First-principles data

Q: What does MS-B86bl give for PbSe (space group Pm-3m) (at 6 GPa)?
A: The theoretical energy band gap is 0.00 eV.
When PbSe (phase not stated) at ambient pressure is measured, the band gap is 0.26 eV (300 K, thermal band gap).

Task: estimate the PET-OMAD-S (machine-learned potential) result for TaSi₅CGe₅ (space group P3m1).
Answer: heat of formation 0.35 eV per atom

Q: What does HSEsol give for GaNb₄C₂ (space group R3̄m)?
A: The theoretical energy band gap is 0.00 eV.

Q: What does r2SCAN+D3(BJ) give for Ga₅InAsSb₅ (space group P3m1) (remark: doubtful: it includes the strain energy of another functional's geometry)?
A: The heat of formation is -0.23 eV per atom.